DFT results

Formula; System; Method; Remark; ΔEel for the reaction [eV]; Free energy change of the reaction at 200 °C, 1 bar of each gas [eV]; Free energy change of the reaction at 300 °C, 1 bar of each gas [eV]; Free energy change of the reaction at 400 °C, 1 bar of each gas [eV]
reaction 5/3 AlH3(N(CH3)3)(g) + WCl5(g) → W(s) + 5/3 AlCl3(g) + 5/3 N(CH3)3(g) + 5/2 H2(g); -; r2SCAN+rVV10//rev-vdW-DF2; this method missed its lab check, putting depositions too far uphill; -4.39; -6.36; -6.74; -7.13
reaction Ru(CH2CHCHCH2)(PhEt)(g) + 6 N2H4(g) → Ru(s) + 12 HCN(g) + 14 H2(g); PhEt: ethylbenzene; optB88-vdW//rev-vdW-DF2; this method missed its lab check, putting depositions too far uphill; 12.84; -3.76; -6.42; -9.12